Calculated properties

triclinic InZr3N5 (No. 2) was studied in r²SCAN, where its calculated density equals 6.23 g/cm^3, its energy above the lowest-energy combination of other phases equals 59 meV atom⁻¹ and its cohesive energy equals 6.19 eV per atom.

orthorhombic YBiCoS5 (No. 67) was studied in r2SCAN+rVV10, where its calculated density equals 4.81 g/cm^3, its energy above the lowest-energy combination of other phases equals 322 meV atom⁻¹, its cohesive energy equals 4.18 eV per atom and its electronic density of states at the Fermi level N(EF) equals 0.20 per eV per atom.

Within r²SCAN, triclinic CoSc2VN4 (No. 2) is found to have a calculated density of 5.18 g/cm^3, an energy above the lowest-energy combination of other phases of 116 meV atom⁻¹ and a cohesive energy of 5.89 eV per atom.

triclinic YAuRu2O6 (No. 2) was studied in r²SCAN, where its calculated density equals 7.48 g/cm^3, its energy above the lowest-energy combination of other phases equals 137 meV atom⁻¹, its cohesive energy equals 5.32 eV per atom and its electronic density of states at the Fermi level N(EF) equals 0.21 per eV per atom.

Within r²SCAN, NbRh3 (Pm-3m) is found to have a calculated density of 11.54 g/cm^3, an energy above the lowest-energy combination of other phases of 7 meV atom⁻¹, a cohesive energy of 6.26 eV per atom and an electronic density of states at the Fermi level N(EF) of 0.50 per eV per atom.

Within r2SCAN+rVV10, tetragonal Ta3Au2Se (No. 129) is found to have a calculated density of 15.49 g/cm^3, a cohesive energy of 6.21 eV per atom and an electronic density of states at the Fermi level N(EF) of 0.498 per eV per atom.

Within r²SCAN, monoclinic Ba2CuO2(BO3) (No. 12) is found to have a calculated density of 4.97 g/cm^3, an energy above the lowest-energy combination of other phases of 22 meV atom⁻¹ and a cohesive energy of 5.54 eV per atom.

Within r²SCAN, monoclinic YAu2O4 (No. 15) is found to have a calculated density of 10.08 g/cm^3 and a cohesive energy of 4.67 eV per atom.

Within r²SCAN, monoclinic GeNbO4 (No. 14) is found to have a calculated density of 4.89 g/cm^3, an energy above the lowest-energy combination of other phases of 90 meV atom⁻¹ and a cohesive energy of 5.89 eV per atom.

monoclinic Mg2Mn3Si (No. 5) was studied in r²SCAN, where its calculated density equals 4.18 g/cm^3, its energy above the lowest-energy combination of other phases equals 92 meV atom⁻¹, its cohesive energy equals 3.06 eV per atom and its electronic density of states at the Fermi level N(EF) equals 0.67 per eV per atom.

orthorhombic Li4SbN3 (No. 73) was studied in r²SCAN, where its calculated density equals 3.72 g/cm^3, its energy above the lowest-energy combination of other phases equals 30 meV atom⁻¹ and its cohesive energy equals 3.35 eV per atom.

Within r²SCAN, hexagonal LiCaP (No. 194) is found to have a calculated density of 2.24 g/cm^3 and a cohesive energy of 3.52 eV per atom.